Computed values

1. hydroxylated anatase TiO2 (001) facet with 4.7 singly coordinated OH groups per nm², surface O atom (bonded to 2 Ti, and to Hf of the adsorbate; 0.9 Å below the adsorbate-free surface's top heavy atom) beside intact adsorbed HfI4, coverage 0.78 × 10¹⁴ cm⁻²: r2SCAN on r2SCAN+rVV10 geometries (remark: the real surface's full reconstruction is left out) Bader charge of O (ground state) -1.22 e, Bader charge of O (with the core hole, counting its charge) -0.78 e
2. beta-Ga2O3 in C2/m, Se on O's site, charge +2, on the O site with 3 Ga at 1.84 to 1.94 Å, atom: O with 1 Se at 1.86 Å and 2 Ga at 1.94 to 2.13 Å, 1.9 Å from the defect: DFT-r2SCAN Bader charge of O (ground state) -1.11 e, change in the Bader charge of O (from the perfect crystal) 0.19 e
3. pristine p(2×2)-reconstructed Si(100) with buckled dimers, O atom (bonded to Mo, and to Si of the surface; O-Mo 1.89 Å, O-surface Si 1.68 Å) of intact adsorbed MoO2Cl2, coverage 0.85 × 10¹⁴ cm⁻²: r2SCAN on r2SCAN+rVV10 geometries (remark: at best metastable, as a reacted form is lower) Bader charge of O (ground state) -1.32 e
4. hydroxylated (-111) face of monoclinic-phase HfO2 bearing 2.3 terminal and 2.3 bridging OH groups per square nanometer, surface O atom (bonded to Hf, and to W of the adsorbate; accepting an H bond from O; level with the adsorbate-free surface's top heavy atom) beside the adsorbed product of the step O-H* + W(NtBu)2(NMe2)2 → O-W(NtBu)2(NMe2)* + HNMe2, coverage 0.76 × 10¹⁴ cm⁻²: r2SCAN on r2SCAN+rVV10 geometries (remark: the product may have lower forms) Bader charge of O (ground state) -1.16 e, Bader charge of O (with the core hole, counting its charge) -0.73 e
5. clean W(110) surface, O atom (in C3NiO3; bonded to C, and to W of the surface; one of 2 alike) of the adsorbed product of the step Ni(CO)4 → Ni(CO)3* + CO*, coverage 0.88 × 10¹⁴ cm⁻²: r2SCAN on r2SCAN+rVV10 geometries (remark: the product may have lower forms) Bader charge of O (ground state) -1.13 e, Bader charge of O (with the core hole, counting its charge) -0.75 e, adsorbate's gain of Bader electrons with the core hole (which overstates the charge transfer) 0.85, range of the initial-state O 1s shifts over the like atoms (highest less lowest) 0.27 eV
6. monoclinic ZrO2 in P21/c, Sr on Zr's site next to Ti on Zr's site, charge -2, atom: O with 1 Ti at 1.78 Å, 1 Zr at 2.15 Å and 1 Sr at 2.38 Å, 1.8 Å from the defect: DFT-r2SCAN Bader charge of O (ground state) -1.19 e, change in the Bader charge of O (from the perfect crystal) 0.11 e
7. HfZrO4 in Pc, N on O's site next to Ta on Hf's site, polar orthorhombic phase, Hf and Zr in alternate (001) planes, charge 0, on the O site with 2 Hf at 2.13 to 2.25 Å and 2 Zr at 2.13 to 2.26 Å: DFT-r2SCAN Bader charge of O (one atom 2.1 Å from the defect's centre) -1.30 e, Bader charge of O (mean over 2 atoms 2.2 Å from the defect's centre) -1.32 e, Bader charge of O (mean over 2 atoms 2.6 Å from the defect's centre) -1.30 e, Bader charge of Zr (mean over 2 atoms 2.7 Å from the defect's centre) 2.63 e, Bader charge of Hf (one atom 2.7 Å from the defect's centre) 2.63 e, Bader charge of O (one atom 2.9 Å from the defect's centre) -1.30 e
8. non-passivated (11-20) surface of 4H-SiC, O atom (bonded to C, and to Si of the surface) of intact adsorbed acetylacetone (enol), coverage 0.93 × 10¹⁴ cm⁻²: r2SCAN on r2SCAN+rVV10 geometries (remark: at best metastable, as a reacted form is lower) Bader charge of O (ground state) -1.41 e, Bader charge of O (with the core hole, counting its charge) -0.82 e, adsorbate's gain of Bader electrons with the core hole (which overstates the charge transfer) 0.35
9. amorphous Ta2O5 bearing 4.7 OH groups per square nanometer, surface O atom (bonded to H and Ta, and to Al of the adsorbate; 0.8 Å below the adsorbate-free surface's top heavy atom; one of 2 alike) beside the adsorbed product of the step O-H* + AlMe2Cl → O-AlMeCl* + CH4, coverage 0.79 × 10¹⁴ cm⁻²: r2SCAN on r2SCAN+rVV10 geometries (remark: one small patch, and a learned potential made the glass; the surface is metastable, as it has a lower form; the product may have lower forms) Bader charge of O (ground state) -1.38 e, Bader charge of O (with the core hole, counting its charge) -0.83 e, range of the initial-state O 1s shifts over the like atoms (highest less lowest) 0.16 eV
10. α-cristobalite SiO2(101) bearing 4.9 Si-H bonds per nm², O atom (in HO2; bonded to H and O; donating an H bond to O) of reacted O3 (split into OH (with H from the slab, on Si) and HO2 (with H from the slab, on Si)), coverage 0.61 × 10¹⁴ cm⁻²: r2SCAN on r2SCAN+rVV10 geometries (remark: other products may be lower) Bader charge of O (ground state) -0.74 e
11. hydroxylated hexagonal La2O3(0001), with 10.0 OH per nm², O atom (in CH4AlO; bonded to H and Al, and to La of the surface; accepting 2 H bonds from O) of the adsorbed product of the step O-AlMe2* + H2O → O-AlMe(OH)* + CH4 (earlier: AlMe3 monomer binds at O-H and loses Me as CH4), coverage 0.83 per nm²: r2SCAN on r2SCAN+rVV10 geometries (remark: one of several forms of this termination; the surface is metastable, as it has a lower form; the product may have lower forms; a little less sure, as it converged slowly) Bader charge of O (with the core hole, counting its charge) -0.84 e, adsorbate's gain of Bader electrons with the core hole (which overstates the charge transfer) 0.15
12. hydroxylated (0001) surface of α-Al2O3 with a bridging OH density of 15.3 nm⁻², surface O atom (bonded to H and 2 Al, and to Zr of the adsorbate; level with the adsorbate-free surface's top heavy atom) beside the adsorbed product of the step O-H* + O-Zr(C5H5)(NMe2)2* → (O)2Zr(C5H5)(NMe2)* + HNMe2 (earlier: ZrCp(NMe2)3 binds at O-H and loses NMe2 as HNMe2), coverage 0.73 × 10¹⁴ cm⁻²: r2SCAN on r2SCAN+rVV10 geometries (remark: the product may have lower forms) Bader charge of O (ground state) -1.47 e, Bader charge of O (with the core hole, counting its charge) -0.94 e
13. W(110)/a-Al2O3/W(110) stack with 6.2 extra O atoms per nm², O atom (bonded to 3 Al at 1.71 to 1.91 Å; 2.6 Å from the defect's centre; 5.3 Å into the amorphous Al2O3 from the electrode's outer plane) at an O vacancy (3.8 Å into the amorphous Al2O3 from the electrode's outer plane) in a stack: DFT-r2SCAN (remark: one small model of the interface; the stack has a lower, rebuilt form; includes a wider rearrangement of the stack; a lower structure may be missing) Bader charge of O (ground state) -1.72 e, gain of electrons on the atom with a core hole (in the bands within about 1 eV of the Fermi level) 0.02
14. amorphous InGaZnO4 bearing 6.9 OH groups per square nanometer, O atom (in C8H20N2OTa; bonded to H and Ta, and to Ga of the surface) of the adsorbed product of the step O-Ta(NtBu)(NEt2)2* + H2O → O-Ta(NtBu)(NEt2)(OH)* + HNEt2 (earlier: Ta(NtBu)(NEt2)3 binds at O-H and loses NEt2 as HNEt2), coverage 0.86 × 10¹⁴ cm⁻²: r2SCAN on r2SCAN+rVV10 geometries (remark: one small patch, and a learned potential made the glass; the surface is metastable, as it has a lower form; the product may have lower forms) Bader charge of O (ground state) -1.27 e, Bader charge of O (with the core hole, counting its charge) -0.83 e, adsorbate's gain of Bader electrons with the core hole (which overstates the charge transfer) 0.22
15. tetragonal molybdenum disilicide in I4/mmm, O diffusing interstitially, at the energy maximum along the (001) in-plane migration path, 2 Si and 1 Mo around O: DFT-r2SCAN Bader charge of O -1.66 e, Bader volume of O 9.3 Å³
16. c-indium(III) oxide, In vacancy defect complexed with Mo substituting for In, charge 0, on the In site with 6 O at 2.18 Å and the In site with 6 O at 2.13 to 2.23 Å, atom: O with 1 Mo at 1.78 Å and 1 In at 2.29 Å, 1.8 Å from the defect: DFT-r2SCAN Bader charge of O (ground state) -1.01 e, change in the Bader charge of O (from the perfect crystal) 0.28 e
17. zircon (ZrSiO4), Zr vacancy defect complexed with an O vacancy defect, net charge 0 e: DFT-r2SCAN Bader charge of O (one atom 2.3 Å from the defect's centre) -1.45 e, Bader charge of O (one atom 2.4 Å from the defect's centre) -0.79 e, Bader charge of O (mean over 3 atoms 2.5 Å from the defect's centre) -1.45 e, Bader charge of Si (one atom 2.9 Å from the defect's centre) 3.19 e, Bader charge of Zr (one atom 3.0 Å from the defect's centre) 2.74 e, Bader charge of O (one atom 3.0 Å from the defect's centre) -0.84 e
18. fluorinated wurtzite ZnO(10-10), with 11.9 F per nm², O atom (bonded to H and C; donating an H bond to O) of intact adsorbed acetylacetone (enol), coverage 0.75 per nm²: r2SCAN on r2SCAN+rVV10 geometries (remark: the surface is metastable, as it has a lower form; at best metastable, as a reacted form is lower; a bond of the surface opens) Bader charge of O (ground state) -1.24 e, Bader charge of O (with the core hole, counting its charge) -0.77 e, adsorbate's gain of Bader electrons with the core hole (which overstates the charge transfer) 0.13
19. cubic yttria, Zr substituting for Y complexed with Ge substituting for Y, charge state 0, on the Y site with 6 O neighbors at 2.28 Å and the Y site with 6 O neighbors at 2.25–2.33 Å: DFT-r2SCAN Bader charge of O (mean over 2 atoms 1.6 Å from the defect's centre) -1.38 e, Bader charge of O (one atom 2.6 Å from the defect's centre) -1.43 e, Bader charge of Y (one atom 2.9 Å from the defect's centre) 2.21 e, Bader charge of O (one atom 3.0 Å from the defect's centre) -1.45 e, Bader charge of O (one atom 3.1 Å from the defect's centre) -1.44 e, Bader charge of O (one atom 3.3 Å from the defect's centre) -1.42 e
20. Cl-terminated Si0.5Ge0.5(100)-(2×1) (one Cl per dimer atom), O atom (in O3Ru; bonded to Ru) of reacted RuO4 (split into O2Ru (on Ge and Si), O (on Ge and Si) and O (on Si)), coverage 0.82 × 10¹⁴ cm⁻²: r2SCAN on r2SCAN+rVV10 geometries (remark: one random arrangement of the alloy; other products may be lower; less sure, as electrons probably drifted into a level that the hole pulls down) Bader charge of O (with the core hole, counting its charge) -0.41 e, adsorbate's gain of Bader electrons with the core hole (which overstates the charge transfer) 0.69
21. O-precovered Ru(0001) (0.25 ML, hcp sites, 2×2), surface O atom (bonded to 2 Ru, and to Si of the adsorbate; 0.6 Å above the adsorbate-free surface's top heavy atom) beside reacted SiH2(NEt2)2 (split into C8H20N2Si (on O and Ru) and 2 × H (on Ru)), coverage 0.57 × 10¹⁴ cm⁻²: r2SCAN on r2SCAN+rVV10 geometries (remark: other products may be lower) Bader charge of O (ground state) -1.27 e, Bader charge of O (with the core hole, counting its charge) -0.85 e